Simulation summary

Crystal; System; Theory; Remark; Result
α-cristobalite SiO2(101) with 4.9 Cl per nm²; reaction Cl* + BuSH → SBu* + HCl (BuSH = butanethiol), 1.63 nm² cell; optB88-vdW//r²SCAN+rVV10; r2SCAN+rVV10 missed its lab check on barriers; "activation barrier (from the adsorbed state) 1.42 eV; transition-state energy (relative to the separated reactants) 0.86 eV"
(111) surface of silicon with every outermost atom terminated by a single fluorine atom; etch step (*Si)3SiF + H2O(g) → (*Si)3Si(OH) + HF(g) (H2O replacing F), simulation cell of 1.15 nm²; r²SCAN+rVV10; this method missed its lab check on barriers; "activation barrier (from the adsorbed state) 0.92 eV; transition-state energy (relative to the separated reactants) 0.63 eV; reverse barrier (from the adsorbed products) 0.66 eV; overall barrier (largest rise from any state to a later one, desorption included) 0.92 eV"